compound; space group; theory; result
orthorhombic Li2 Mn1 S4 Si1; Pna21, #33; r2SCAN; "largest spin moment within a sphere 4.20 μB; best other order less best altermagnet -1.3 meV per magnetic atom"
orthorhombic FeNi2Au intermetallic; Pmmm, #47; r2SCAN; states at Fermi level with spin-orbit coupling 0.51 per eV per atom